Calculated properties

Within hybrid DFT (HSE06), monoclinic CuHg2GaTe3S [Cm] (+3.6% biaxial (001) strain at constant perpendicular cell length) is found to have a theoretical bandgap energy of 0.57 eV.
Within DFT (r2SCAN), trigonal germanium disulfide [P3121] ((0001) in-plane biaxial strain of +0.75%) is found to have an energy relative to the unstrained structure of 0.530 meV/atom and an average of the two in-plane principal stresses (tension taken as positive) of 0.476 GPa.
Within hybrid DFT (HSE06), cubic ordered Hf0.5Zr0.5Co2 [F-43m] is found to have a lowest q = 0 optical phonon frequency ν_opt (minus sign if imaginary) of 91.86 cm⁻¹.
rhombohedral aluminum carbide ((10-10) in-plane biaxial strain of -2%) was studied in DFT-PBEsol, where its theoretical min. direct gap equals 1.805 eV.
Within DFT-PBEsol, spinel zirconium(IV) nitride (remark: doubtful) is found to have a Tr(κL)/3 at 300 K of 9.472 W/mK and an average lattice thermal conductivity of the isotopically pure crystal at 300 K of 9.575 W/mK.
Within PET-OMat-S (machine-learned potential), tetragonal ordered TaNbGe0.5Si0.5 [P4mm] is found to have a shear modulus (VRH average) of 45.32 GPa, a Young's modulus (Voigt–Reuss–Hill average) of 125.7 GPa, an elastic constant C11 of 221.7 GPa, an elastic constant C12 of 217.1 GPa, an elastic constant C13 of 102.5 GPa and an elastic constant C33 of 374.8 GPa.
Within DFT (r2SCAN), CuAlF5 [Immm] is found to have a theoretical bandgap energy of 0.95 eV.
Within DFT (r2SCAN), rhombohedral Ta2CrCo3 [R-3m] is found to have a near-Fermi-level density of states (DOS, window half-width ≈ 0.4 eV) of 1.163 states/eV per atom, a shear modulus (VRH average) of 137.9 GPa, a Young's modulus (Voigt–Reuss–Hill average) of 353.4 GPa, an elastic constant C11 of 470.7 GPa, an elastic constant C12 of 155.7 GPa and an elastic constant C13 of 170.9 GPa.
hexagonal barium disilicide [P6/mmm] ((11-20) in-plane biaxial strain of -2%) was studied in SevenNet-0 (machine-learned potential), where its energy relative to the unstrained structure equals 2.660 meV/atom and its average of the two in-plane principal stresses (tension taken as positive) equals -0.886 GPa.
monoclinic MgPbCdO2ICl [Cm] was studied in DFT-PBEsol, where its formation energy per atom equals -1.41 eV atom⁻¹.
Within OFR2, tetragonal Li3UO4 [I4/mmm] (+3% uniaxial deformation along [100]) is found to have a maximum site-projected spin moment of 1.050 μB, an energy relative to the unstrained structure of 5.621 meV/atom and a stress along the uniaxial loading direction (positive for tension) of 5.802 GPa.
Within DFT (r2SCAN), Al2NP [P-4m2] is found to have a lowest q = 0 optical phonon frequency ν_opt (minus sign if imaginary) of 126.2 cm⁻¹, a relative permittivity εr (electronic contribution, averaged over directions) of 6.626 and a static refractive index n(0) averaged over directions of 2.574.
triclinic CuAgS4O10 [P-1] (keeping the CuAgSe4O10 lattice) was studied in r2SCAN+D3(BJ), where its maximum site-projected spin moment equals 0.515 μB.
Zr3N2S [P63/mmc] was studied in hybrid DFT (HSE06), where its theoretical bandgap energy equals 0.00 eV.
monoclinic ordered Fr2KI0.5Br2.5 [Cm] was studied in DFT-PBEsol, where its shear modulus (VRH average) equals 5.60 GPa, its Young's modulus (Voigt–Reuss–Hill average) equals 14.57 GPa, its Γ-point frequency of the computational cell's topmost phonon branch equals 120.9 cm⁻¹, its E_mix (ref. Fr2KI3 and Fr2KBr3, both P-3m1) equals 2.605 meV/atom, its Poisson's ratio νH in the Hill approximation equals 0.302 and its speed of sound (longitudinal, polycrystalline) equals 2.084 km/s.
Si4GeC3 [P-43m] was studied in DFT (r2SCAN), where its lowest q = 0 optical phonon frequency ν_opt (minus sign if imaginary) equals 216.4 cm⁻¹.